Computed values

Compound  Case  Theory  Remark  ¹¹⁵In nuclear quadrupole coupling constant (C_Q) [MHz]  Quadrupole asymmetry parameter η
amorphous 5:1:6 indium-gallium-zinc oxide  In atom (neighbours O at 2.10, 2.17, 2.17 and 2.39 Å; H at 1.79 Å; nearest metal Zn at 3.02 Å; 1.79 Å from the defect) at an O vacancy with one H 2.7 Å away (charge -1; as H on metal; the missing O was bonded to 2 In and 2 Zn; the metals nearest to the vacant site are In at 1.7 Å, Zn at 1.9 Å, In at 2.0 Å, Zn at 2.7 Å and Ga at 3.6 Å)  r2SCAN  such values missed their lab check, which had only other elements; a learned potential made the glass; it may ionize in a larger cell; metals trap two of the electrons, and in HSE06 such forms are almost never as stable as charge +1  -332  0.16